First-principles data

| compound | symmetry | theory | volume per atom [Å³/atom] |
|---|---|---|---|
| monoclinic W2O5 | Cm | r2SCAN+U | 20.1 |
| Fe2Co3Ge | P-3m1 | DFT (r2SCAN) | 11.6 |